r2SCAN+rVV10//rev-vdW-DF2 gives the reaction OH* → H* + O* on Ru(0001) (remark: the same calculation in rev-vdW-DF2 missed its lab check) an activation barrier from the adsorbed reactant of 0.96 eV.
rev-vdW-DF2 gives the elementary step CH2C(O)CHC(CH)O* + * → CH2C(O)CHC(C)O* + H* on Mo(111) (remark: this method missed its lab check) an activation barrier from the adsorbed reactant of 0.28 eV.